Calculated properties

r2SCAN-D4//PBE0-D3(BJ) gives the gas-phase reaction ZnCl2 + HF → ZnFCl + HCl (remark: not checked against measurements) a reaction enthalpy at 298 K of 56.5 kJ/mol.
r²SCAN predicts that S replacing Al at the (211) twin in θ CuAl2 (on the most open Al site of the GB, 1 solute/0.74 nm²) (remark: not checked against measurements; the solute relaxes over 1 Å off that site) has a segregation energy from a substitutional site in bulk CuAl2 (negative if bound) of -0.17 eV.
r2SCAN on r2SCAN+rVV10 geometries predicts that 2H-WS2 (P63/mmc) with Ta on 4.17% of the W sites (7.7×10²⁰ cm⁻³) (bulk layered crystal, periodic array of neutral dopants, at the undoped r2SCAN+rVV10 lattice, no spin-orbit coupling) (remark: not checked against measurements) has a Fermi level below the valence band edge of 0.396 eV and a Fermi level below the conduction band edge of 1.500 eV.
r2SCAN+rVV10 on r2SCAN geometries predicts that an Cu atom inserted into amorphous HfO2 (q = -1 e, Fermi level in mid-gap, arithmetic mean over the global-minimum sites of the cells) (remark: not checked against measurements; a learned potential made the glass; charge or spin leaves the guest in some cells; the glass settled further in some cells) has a solution energy (against bulk Cu) of 3.13 eV and a solution energy (against a free Cu atom) of -1.01 eV.
r²SCAN predicts that an O atom (neighbours Ga at 1.88 Å (which has 4 O), Zn at 1.99 Å (4 O), Zn at 2.11 Å (4 O), In at 2.26 Å (5 O); 1.75 Å from the defect) at an O vacancy (charge +2; the missing O was bonded to 1 In and 2 Zn; nearest metals In at 2.2 Å, Zn at 2.4 Å, Zn at 2.5 Å, Ga at 2.7 Å and Ga at 2.8 Å) in InGaZnO4 with an amorphous structure (remark: such values missed their lab check; a learned potential made the glass) has a quadrupole coupling C_Q of ¹⁷O of -2.59 MHz and a field-gradient asymmetry η of 0.48.
r2SCAN + harmonic transition-state theory predicts that an excess carbon atom in a-W2N (avg. over cells, w/o tunneling) (remark: not checked against measurements; the glass itself settled at a site, which makes this unsure; for H in metallic glasses such barriers are mostly above the measured ones; a learned potential made the glass; may be off by several orders of magnitude) has a log10 of the diffusivity in m²/s (25 °C) of -54.0, a log10 of the diffusivity in m²/s (100 °C) of -44.4 and a log10 of the diffusivity in m²/s (400 °C) of -27.6.
r2SCAN+rVV10 gives (In, Ta) co-doped TiO2 in the α-PbO2 structure (2 In and 2 Ta on Ti sites per 8 f.u.) (lowest-energy arrangement identified, zero stress, space group P-1) (remark: not checked against measurements; the α-PbO2-type cell's phonons weren't tested) a mean bond length of In of 2.154 Å, an effective coordination number of In of 5.9, a mean bond length of Ta of 1.970 Å, an effective coordination number of Ta of 5.6, a mean bond length of Ti of 1.934 Å and an effective coordination number of Ti of 5.3.
PBE0-D3(BJ) predicts that the gas-phase reaction Zn(C2H5)(dmap) → ZnH(C2H5) + CH3N(CH3)CH2C(CH3)O (dmap: 1-dimethylamino-2-propoxide) (remark: not checked against measurements) has a reaction enthalpy at 298 K of 150.9 kJ/mol and a reaction entropy at 298 K and 1 bar of 196 J/(mol K).
r2SCAN+rVV10 predicts that MoOCl4 adsorbed on SiOCH model surface of methylated a-SiO2 (2.8 Si-CH3/nm², 1.4 OH/nm²) (surface cell area 1.45 nm²) (remark: one patch of a glass that a learned potential made; the slab may have a lower form) has a change in the cell's dipole moment on adsorption (positive if its positive end points outward) of -0.39 e Å, a zero-point correction to the adsorption energy of 0.03 eV and a harmonic entropy of adsorption (250 °C, 1 bar) of -182 J/(mol K).
GGA-PBEsol gives polar orthorhombic (Pca21) Hf0.5Zr0.5O2 with Ga on 12.5% of the cation sites and Ta on 12.5% of the cation sites (fully relaxed, one Hf12Zr12Ga4Ta4O64 SQS, uniform switching through the tetragonal P4_2/nmc structure) (remark: not checked against measurements; the tetragonal structure is distorted) a switching barrier of 20.2 meV per formula unit, an energy of the reversed state relative to the start, with the dopants left in place of -8.2 meV per formula unit and a spontaneous polarization (half the charge switched along c) of 36.8 μC/cm².
rev-vdW-DF2 gives the reaction MoO(OH)Br2* + H* → MoOBr2* + H2O* on Si-terminated tetragonal MoSi2(112) (remark: this method missed its lab check; the surface itself rearranges; only an estimate, as no saddle converged; further bonds break past the saddle) an activation barrier from the separately adsorbed reactants of 0.95 eV.
transition-state theory on rev-vdW-DF2//r2SCAN+rVV10 predicts that the reaction Ru(cymene)(chd) → C16H21Ru* + H* (by C-H scission; Ru(cymene)(chd) = (1,3-cyclohexadiene)(p-cymene)ruthenium) at a full inhibitor layer of aniline (bound by aniline → C6H6N* + ½ H2; 1.9 per nm²) on pristine Ru(0001) (A = 1.57 nm², P = 10 Pa) (remark: not checked against measurements; assumes that the H is carried off; with estimated vibrations) has a log10 of the net rate per site in s⁻¹, ignoring competing reactions (150 °C) of 0.3, a log10 of the net rate per site in s⁻¹, ignoring competing reactions (250 °C) of -0.3 and a log10 of the net rate per site in s⁻¹, ignoring competing reactions (350 °C) of -0.7.
r²SCAN gives an O atom (bonded to 2 In and 1 Ga; 3.40 Å from the defect) at interstitial H (charge +1; as a hydroxyl; nearest metals In at 2.7 Å, In at 2.7 Å, In at 2.7 Å, Ga at 3.0 Å and In at 3.3 Å) in a-InGaO (In:Ga = 1:1) (remark: such values missed their lab check; a learned potential made the glass) a quadrupole coupling C_Q of ¹⁷O of 5.46 MHz and a field-gradient asymmetry η of 0.23.
ωB97M-V//ωB97X-D3(BJ) gives dissociative electron attachment to gas-phase TiF(OH)3 forming OH⁻ and TiF(OH)2 (remark: not checked against measurements) a thermochemical threshold energy at 0 K of 2.66 eV.
harmonic transition-state theory on r2SCAN+rVV10//rev-vdW-DF2 predicts that the elementary step MoO2Cl2* → MoOCl2* + O* on Si-covered Mo(110) with 10.7 preadsorbed Si atoms per nm² (supercell area of 1.12 nm²) (remark: the same calculation in rev-vdW-DF2 missed its lab check on clean surfaces' barriers; the barrier may be too high, as the path starts above the reactants' lowest state; the saddle has no imaginary mode on a rigid slab; the surface itself rearranges; may be too fast, as any rise to the separated fragments isn't counted) has a log10 of the reaction probability per collision from the gas (300 °C) of 0.0.
HSE gives Ag migration by the interstitial mechanism in alpha-Al2O3 (space group R-3c) (path: the lowest for long-range travel, charge +2) (remark: not checked against measurements) a migration barrier of 2.09 eV.
r2SCAN + spin-orbit coupling gives NiHg4 (space group Im-3m, No. 229) (DFT-r2SCAN optimised crystal structure) a product ρλ of resistivity and mean free path (constant mean free path) of 26.3 ×10⁻¹⁶ Ω m².
PBEsol + Landauer transport predicts that the Σ35 (513)[11-2] symmetric tilt grain boundary in fcc Al (remark: the same calculation in r2SCAN missed its lab check) has a specific resistance of 0.313 fΩ m², a mean electron reflection probability of 31.7 % and a Landauer conductance per area of 1.012 ×10¹⁵ S/m².
r2SCAN+rVV10 gives the reaction SiH2Cl2(g) → SiH2Cl* + Cl* (dissociative adsorption; the two halves go to facing atoms of two dimer rows) at whichever two nearby dimer atoms give the lowest path (bare Ge and bare Ge) on biaxially strained (+1.5%) clean Ge(001)-(2×1) (2.64 nm² supercell) a zero-point correction to the activation barrier (from the adsorbed state) of -0.01 eV, a zero-point correction to the transition-state energy (relative to the separated reactants) of 0.01 eV, a zero-point correction to the adsorption energy before reaction of 0.02 eV and a zero-point correction to the reaction energy (from the separated reactants to the product) of 0.01 eV.
binary-encounter-Bethe (BEB) theory on Hartree-Fock orbitals with an ωB97M-V threshold predicts that gaseous Rh(hfac)(CO) (name: carbonyl(hexafluoroacetylacetonato)rhodium) (remark: not checked against measurements; Hartree-Fock's electronic state may differ from DFT's) has a peak total electron-impact ionization cross section of 22.9 Å² and an electron energy at the peak of the ionization cross section of 105 eV.
scalar-relativistic ωB97M-V gives an isolated system of one neutral lithium atom and one neutral sodium atom (pair energy minus the sum of the isolated-atom energies, lowest state found) (remark: not checked against measurements) an interaction energy (0.05 Å apart) of 6910.2 eV, an interaction energy (0.07 Å apart) of 4445.4 eV, an interaction energy (0.1 Å apart) of 2685.1 eV, an interaction energy (0.125 Å apart) of 1902.5 eV, an interaction energy (0.15 Å apart) of 1403.8 eV and an interaction energy (0.2 Å apart) of 829.9 eV.
r²SCAN gives an O atom (bonded to 4 In; 2.67 Å from the defect) at interstitial H (charge -1; as H on metal; nearest metals In at 1.8 Å, Zn at 2.0 Å, In at 2.8 Å, In at 2.9 Å and Ga at 2.9 Å) in amorphous In-Ga-Zn oxide (In:Ga:Zn = 2:1:1) (remark: such values missed their lab check; a learned potential made the glass; usually not the lowest form at this charge) a quadrupole coupling C_Q of ¹⁷O of -0.99 MHz and a field-gradient asymmetry η of 0.43.
r2SCAN on HSE06 geometries gives a pair made of a substitutional Al dopant and a substitutional Zn dopant (AlSi–ZnSi) in Si-I (charge 0, spin 1/2, about Cs symmetry, nucleus: Al with 3 Si at 2.40 to 2.41 Å and 1 Zn at 2.88 Å, part of the defect, 4.02 Å from the atom with the most spin) (remark: the cell is far too small for this state) a quadrupole coupling eQVzz/h of ²⁷Al of 26.3 MHz and a net spin on the atom (in its Voronoi cell) of 0.011 electrons.
DD-r2SCAN predicts that a pair made of a B-on-Si substitution and a P-on-Si substitution (BSi–PSi) in 3C-SiC (space group F-43m, No. 216) (most favourable atomic arrangement for each defect charge) (remark: not checked against measurements) has a relaxation volume (charge 0) of -8.9 Å³, a slope of the formation energy with tensile biaxial strain in the (001) plane (charge 0, minimum over orientations) of 173 meV/%, a slope of the formation energy with tensile biaxial strain in the (001) plane (charge 0, maximum over orientations) of 178 meV/%, a slope of the formation energy with tensile strain under uniaxial stress along [110] (charge 0, minimum over orientations) of 89 meV/% and a slope of the formation energy with tensile strain under uniaxial stress along [110] (charge 0, maximum over orientations) of 95 meV/%.
RPBE//rev-vdW-DF2 gives the reaction Ti(N(CH3)2)Cl* → Ti(N(CH3)2)* + Cl* on Si-terminated C49-TiSi2(021) (axes a < c < b) an activation barrier from the adsorbed reactant of 0.37 eV.
scalar-relativistic LDA predicts that an isolated system of one neutral manganese atom and one neutral tungsten atom (lowest-lying state found, central collision (b = 0), energy in the centre-of-mass frame) (remark: not checked against measurements; lacks spin-orbit coupling, which matters here) has a distance of closest approach (at 1 eV) of 1.496 Å, a distance of closest approach (at 3 eV) of 1.455 Å, a distance of closest approach (at 10 eV) of 1.362 Å, a distance of closest approach (at 30 eV) of 1.225 Å and a distance of closest approach (at 100 eV) of 1.028 Å.
B3LYP-D4/C-PCM gives the second intermediate in the aqueous cleavage of the Si-N bond of Si(NHSiH3)2F-NHSiH3 (a cluster model of silicon nitride) by water (3 further explicit waters, in pure water, associative path; at this point: adduct) a Si-N distance (bond to the leaving group) of 1.997 Å, a Si-O distance (new bond) of 1.691 Å and an angle between the new bond and the bond to the leaving group of 85 degrees.
r2SCAN+rVV10 predicts that the etch step (*Ge)(*GeH)(*Si)Si(OH) + H2O(g) → (*GeH)(*Si)Si(OH)2 + *GeH (H2O breaking the Si-Ge back bond) on (100) surface of Si0.5Ge0.5 in the 2×1 reconstruction with one H at each end of every dimer (reactant geometry at Si: r(Si–O) = 1.66, r(Si–Si) = 2.36, r(Si–Ge) = 2.40 and 2.47 Å, scissile bond 2.40 Å, A_cell = 1.22 nm²) (remark: this method missed its lab check on barriers; one random arrangement of the alloy) has an activation barrier (from the adsorbed state) of 1.47 eV, a transition-state energy (relative to the separated reactants) of 0.95 eV and a reverse barrier of 1.17 eV.
HSE gives a pair made of a Ti-on-Hf substitution and a F interstitial defect (Ti(Hf)–F(i)) in baddeleyite-type HfO2 (most favourable atomic arrangement for each defect charge) (remark: the pair may not be bound; not checked against measurements) a transition level above valence band (-2/-3) of 5.42 eV, a pressure coefficient of the transition level's height above the valence band (-2/-3) of 33 meV/GPa and a pressure coefficient of the transition level's depth below the conduction band (-2/-3) of -32 meV/GPa.
ωB97M-V//ωB97X-D3(BJ) predicts that the gas-phase dissociative ionization e⁻ + AlMeCl → AlMe + Cl⁺ + 2 e⁻ (remark: not checked against measurements) has a thermochemical threshold energy at 0 K of 16.49 eV.
B3LYP-D4/C-PCM predicts that the second intermediate in the aqueous oxidation of the Ge-Si bond of Ge(GeH3)(SiH3)(OH)-SiH3 (a cluster model of SiGe) by H2O2 (3 further explicit waters, etchant at 1 mol/L, multistep oxidation; at this point: with the bond broken and nothing in its place) has a Ge-Si distance (bond to the leaving group) of 4.472 Å.
PBE0-D3(BJ) on r2SCAN+rVV10 geometries predicts that one H2O molecule in amorphous-phase Ta3N5 (lowest-energy interstitial site of one cell, centre 2.43 Å from the nearest pristine host atom, shortest contact with the host H···N 1.54 Å) (remark: not checked against measurements; a learned potential made the glass; for the intact gas, which may also react with the glass) has a solution energy (from the free gas, negative if bound) of -1.45 eV.